First-principles data

With r2SCAN+rVV10//rev-vdW-DF2, we obtain for HCN adsorbed on the Al-terminated θ-CuAl2(001) surface (remark: the same calculation in rev-vdW-DF2 missed its lab check on binding energies; the surface itself rearranges) a harmonic ΔG_ads at 200 °C, 10 Pa of -0.46 eV, a harmonic ΔG_ads at 300 °C, 10 Pa of -0.20 eV and a harmonic ΔG_ads at 400 °C, 10 Pa of 0.06 eV. Calculations on the reaction O-Hf(NEtMe)3* + N2H4 → O-Hf(NEtMe)2(NHNH2)* + HNEtMe (co-reactant's ligand exchange; following O-H* + Hf(NEtMe)4 → O-Hf(NEtMe)3* + HNEtMe; the grafted Hf is bonded to one O and one OH of the surface) on α-cristobalite SiO2(101) with 4.9 single silanols per nm² (1.63 nm² cell) with HSE06-D3(BJ)//r2SCAN+rVV10 (remark: not checked against measurements; other bonds change too) yield a reaction energy after desorption of the gaseous product, relative to the separated reactants of -1.26 eV and an E(adsorbed products) − E(separated reactants), before desorption of -1.16 eV. Calculations on TlMgLi2 [Fm-3m, No. 225] with PBEsol + Boltzmann transport with electron-phonon scattering (remark: the same calculation in r2SCAN missed its lab check) yield an intrinsic (phonon-limited) resistivity ρ at 295 K of 10.9 μΩ cm and a phonon-limited electron mean free path at 295 K, calculated as ρλ divided by the phonon-limited resistivity of 10.3 nm. With LAK on r2SCAN geometries, we obtain for a Ga atom (neighbours O at 1.89 and 1.92 Å; H at 1.58 Å; nearest metal Ga at 3.03 Å; 1.2 Å from the defect) with the most spin in its sphere at an O vacancy holding one H (charge 0; as H on metal; the missing O was bonded to 2 Ga; nearest metals Ga at 1.2 Å, Ga at 2.2 Å, Ga at 3.2 Å, Ga at 3.5 Å and Ga at 3.5 Å) in a-Ga2O3 (remark: not checked against measurements; a learned potential made the glass; the isotropic part lacks core polarization; this form is never the stable one in HSE06) an isotropic component of the ⁶⁹Ga hyperfine coupling tensor of 1568 MHz, a ⁶⁹Ga hyperfine tensor eigenvalue closest to zero of 1462 MHz, a gallium-69 principal hyperfine parameter A of intermediate magnitude of 1470 MHz and a ⁶⁹Ga HFC tensor principal value of greatest magnitude of 1770 MHz.